First-principles data

[binary-encounter-Bethe (BEB) theory on Hartree-Fock orbitals with an ωB97M-V threshold] gaseous BH2(SMe), name: (methanethiolato)borane (remark: not checked against measurements): total electron-impact ionization cross section at 100 eV = 8.53 Å², total electron-impact ionization cross section at 200 eV = 6.53 Å², total electron-impact ionization cross section at 500 eV = 3.72 Å², total electron-impact ionization cross section at 1000 eV = 2.23 Å²
[binary-encounter-Bethe (BEB) theory on Hartree-Fock orbitals with an ωB97M-V threshold] gaseous GeFCl, name: chlorofluorogermylene (remark: not checked against measurements): total electron-impact ionization cross section at 100 eV = 6.79 Å², total electron-impact ionization cross section at 200 eV = 5.44 Å², total electron-impact ionization cross section at 500 eV = 3.23 Å², total electron-impact ionization cross section at 1000 eV = 1.97 Å²
[binary-encounter-Bethe (BEB) theory on Hartree-Fock orbitals with an ωB97M-V threshold] gaseous CoO(OH), name: hydroxooxocobalt (remark: not checked against measurements; its ionization threshold is unsure; Hartree-Fock's electronic state may differ from DFT's): total electron-impact ionization cross section at 100 eV = 5.92 Å², total electron-impact ionization cross section at 200 eV = 5.41 Å², total electron-impact ionization cross section at 500 eV = 3.64 Å², total electron-impact ionization cross section at 1000 eV = 2.35 Å²
[binary-encounter-Bethe (BEB) theory on Hartree-Fock orbitals with an ωB97M-V threshold] gaseous ZnClBr, name: bromochlorozinc (remark: not checked against measurements): total electron-impact ionization cross section at 100 eV = 9.26 Å², total electron-impact ionization cross section at 200 eV = 7.36 Å², total electron-impact ionization cross section at 500 eV = 4.47 Å², total electron-impact ionization cross section at 1000 eV = 2.79 Å²
[binary-encounter-Bethe (BEB) theory on Hartree-Fock orbitals with an ωB97M-V threshold] gaseous n-C3F7, name: heptafluoropropyl radical (remark: not checked against measurements): total electron-impact ionization cross section at 100 eV = 10.1 Å², total electron-impact ionization cross section at 200 eV = 9.70 Å², total electron-impact ionization cross section at 500 eV = 6.63 Å², total electron-impact ionization cross section at 1000 eV = 4.28 Å²
[binary-encounter-Bethe (BEB) theory on Hartree-Fock orbitals with an ωB97M-V threshold] gaseous RuF3, name: ruthenium trifluoride (remark: not checked against measurements; Hartree-Fock's electronic state may differ from DFT's): total electron-impact ionization cross section at 100 eV = 6.79 Å², total electron-impact ionization cross section at 200 eV = 6.33 Å², total electron-impact ionization cross section at 500 eV = 4.24 Å², total electron-impact ionization cross section at 1000 eV = 2.72 Å²
[binary-encounter-Bethe (BEB) theory on Hartree-Fock orbitals with an ωB97M-V threshold] gaseous SnCl3(OiPr), name: trichloro(isopropoxo)tin (remark: not checked against measurements): total electron-impact ionization cross section at 100 eV = 20.1 Å², total electron-impact ionization cross section at 200 eV = 16.0 Å², total electron-impact ionization cross section at 500 eV = 9.33 Å², total electron-impact ionization cross section at 1000 eV = 5.64 Å²
[binary-encounter-Bethe (BEB) theory on Hartree-Fock orbitals with an ωB97M-V threshold] gaseous Si(CH2tBu)Cl3, name: trichloro(neopentyl)silane (remark: not checked against measurements): total electron-impact ionization cross section at 100 eV = 23.3 Å², total electron-impact ionization cross section at 200 eV = 18.3 Å², total electron-impact ionization cross section at 500 eV = 10.6 Å², total electron-impact ionization cross section at 1000 eV = 6.40 Å²